According to DFT-r2SCAN, Ga4SiO8 (C2/m) (at 1.5 GPa) has a lattice parameter a of 12.26 Å, a b-axis length of 2.946 Å, a c-axis lattice parameter of 9.312 Å, a mass per unit volume of 5.323 g/cm^3 and a nearest-neighbor distance averaged over all atoms of 1.820 Å.
According to DFT-PBEsol, MoGeSi (I4mm, No. 107) has a lattice parameter a of 3.245 Å, a c-axis lattice parameter of 8.010 Å, a mass per unit volume of 7.741 g/cm^3 and a nearest-neighbor distance averaged over all atoms of 2.618 Å.